At the PBE+SOC level, Ru<sub>2</sub>Al<sub>3</sub> (I4/mmm, #139) (remark: doubtful: it includes the strain energy of another functional's geometry) shows an E<sub>form</sub> of -0.68 eV/atom.
According to DFT-LDA, shandite Ni<sub>3</sub>Pb<sub>2</sub>S<sub>2</sub> (remark: doubtful: it includes the strain energy of another functional's geometry) has an E<sub>form</sub> of -0.43 eV/atom.
At the PET-OMAD-S (machine-learned potential) level, ordered Mg<sub>0.5</sub>Cd<sub>0.5</sub>Se (P3m1, #156) shows an E<sub>form</sub> of -0.89 eV/atom.
At the DFT-LDA level, Pt<sub>2</sub>CuAl (I-4m2, #119) shows an E<sub>form</sub> of -0.56 eV/atom.
According to DFT-LDA, ordered AlAs<sub>0.75</sub>Sb<sub>0.25</sub> (I-42m, #121) has an E<sub>form</sub> of -0.38 eV/atom.
At the DFT (PBE) level, ordered Sr<sub>0.5</sub>Ca<sub>0.5</sub>WO<sub>4</sub> (I-4, #82) shows an E<sub>form</sub> of -2.65 eV/atom.
At the DFT (PBEsol) level, K2CdCl4 (I4/mmm) shows an E<sub>form</sub> of -1.60 eV/atom.
According to PET-OMAD-S (machine-learned potential), L11 AgSbTe<sub>2</sub> has an E<sub>form</sub> of -0.08 eV/atom. In experiments on AgSbTe2 (Fm-3m), the formation enthalpy is -44.5 kJ/mol (298 K, EMF).
At the DFT (PBE) level, ordered Mg<sub>0.75</sub>Zn<sub>0.25</sub>O (Cm, #8) shows an E<sub>form</sub> of -2.33 eV/atom.
At the r2SCAN meta-GGA level, CsCl-type RuSi (Pm-3m) shows an E<sub>form</sub> of -0.64 eV/atom. Experiment gives RuSi (phase not stated) a formation enthalpy of -67 kJ/mol (298 K).
According to DFT (PBEsol), ordered In<sub>0.25</sub>Sc<sub>0.25</sub>Al<sub>0.5</sub>N (R-3m, #166) has an E<sub>form</sub> of -1.08 eV/atom.
According to DFT (PBEsol), CoAgAl3 (P3m1) has an E<sub>form</sub> of -0.31 eV/atom.
According to DFT (PBEsol), Ca<sub>3</sub>Ga<sub>3</sub>SnGe<sub>2</sub>H<sub>3</sub> (R3, #146) has an E<sub>form</sub> of -0.46 eV/atom.
According to r2SCAN meta-GGA, Ga3N2P (Imm2) has an E<sub>form</sub> of -0.45 eV/atom.
According to SCAN, Mg<sub>3</sub>PbSe<sub>4</sub> (Pm-3m, #221) has an E<sub>form</sub> of -1.10 eV/atom.
At the r2SCAN meta-GGA level, Ti2PtAl (P3m1) shows an E<sub>form</sub> of -0.48 eV/atom.
At the DFT (PBE) level, TaW<sub>2</sub>Ti (Pmmm, #47) shows an E<sub>form</sub> of -0.01 eV/atom.
According to DFT (PBEsol), Ta<sub>2</sub>AgAl<sub>5</sub> (P4/mmm, #123) has an E<sub>form</sub> of -0.10 eV/atom.
At the PET-OMAD-S (machine-learned potential) level, ordered Ba<sub>0.875</sub>Sr<sub>0.125</sub> (Fm-3m, #225) shows an E<sub>form</sub> of 0.00 eV/atom.
At the DFT (PBEsol) level, NbTaRuC (P-6m2, #187) shows an E<sub>form</sub> of -0.41 eV/atom.
At the DFT (PBEsol) level, BeTiSi (P63/mmc) shows an E<sub>form</sub> of -0.59 eV/atom.
At the DFT (PBEsol) level, KAlSi (F-43m) shows an E<sub>form</sub> of 0.36 eV/atom.
According to DFT (PBEsol), ordered In<sub>0.5</sub>Al<sub>0.5</sub>P (R-3m, #166) has an E<sub>form</sub> of -0.19 eV/atom.
At the DFT-LDA level, zinc-blende SiC (remark: doubtful: it includes the strain energy of another functional's geometry) shows an E<sub>form</sub> of -0.29 eV/atom. In the lab, it shows a formation enthalpy of -65.3 kJ/mol (cubic, beta, 298.15 K).